Simulation summary

RPBE//rev-vdW-DF2 run on step in which adsorbed CH2CHO and adsorbed O react to give adsorbed CHCHO and adsorbed OH on Mo(321) finished: Ea relative to separately adsorbed reactants = 1.43 eV